* C14H26NiO6 [P-1]: r²SCAN+rVV10 single-crystal elastic constant C45 3.1 GPa, single-crystal elastic constant C46 1.2 GPa, single-crystal elastic constant C56 3.7 GPa
* Rb$_{2}$LiBaCl$_{5}$ [Cmc2$_{1}$, orthorhombic]: HSE06 computed E$_{g}$^dir 6.41 eV, computed band-gap energy (incl. SOC) 6.39 eV
* Zr$_{3}$Nb$_{2}$Ge$_{3}$ [P6$_{3}$/mcm, hexagonal]: r²SCAN single-crystal elastic constant C11 256 GPa, single-crystal elastic constant C12 141 GPa, single-crystal elastic constant C13 51.9 GPa, single-crystal elastic constant C33 330 GPa, single-crystal elastic constant C44 65.1 GPa
* La4Ge2SeS [P2/m]: r²SCAN+rVV10 single-crystal elastic constant C44 49.2 GPa, single-crystal elastic constant C55 52.0 GPa, single-crystal elastic constant C66 39.7 GPa, single-crystal elastic constant C15 -19.4 GPa, single-crystal elastic constant C25 16.2 GPa, single-crystal elastic constant C35 1.1 GPa
* Y$_{9}$Mg$_{5}$Ni$_{4}$ [P4/mmm, tetragonal]: r²SCAN imaginary part of the dielectric constant due to interband transitions at 0.5 eV 98, imaginary part of the dielectric constant due to interband transitions at 0.75 eV 45, imaginary part of the dielectric constant due to interband transitions at 1 eV 30, imaginary part of the dielectric constant due to interband transitions at 1.25 eV 26, imaginary part of the dielectric constant due to interband transitions at 1.5 eV 19, imaginary part of the dielectric constant due to interband transitions at 2 eV 14
* LaPd$_{2}$SnAs [P4/nmm, tetragonal]: r²SCAN 5d-projected local density of states at the Fermi level per eV per lanthanum atom 0.73, 4f-projected local density of states at the Fermi level per eV per lanthanum atom 0.091, 4d-projected local density of states at the Fermi level per eV per palladium atom 0.34, 5s-projected local density of states at the Fermi level per eV per tin atom 0.043, 5p-projected local density of states at the Fermi level per eV per tin atom 0.62, 4s-projected local density of states at the Fermi level per eV per arsenic atom 0.072
* Ag2MgAlSe4 [I-4]: r²SCAN+rVV10 reflectance (λ = 450 nm) 16 %, reflectance (λ = 550 nm) 12 %, reflectance (λ = 633 nm) 12 %, reflectance (λ = 650 nm) 12 %
* Sc$_{2}$Zn [Pnma, orthorhombic]: r²SCAN ω$_{p}$ 1.63 eV, Fermi-surface rms average of v$_{F}$ 2.40 ×10⁵ m/s, electrical resistivity times electron MFP 48.6 ×10⁻¹⁶ Ω m², ħω_p,min 1.40 eV, plasma frequency along the direction where it is highest 1.89 eV, ρλ product along the best axis 34.1 ×10⁻¹⁶ Ω m²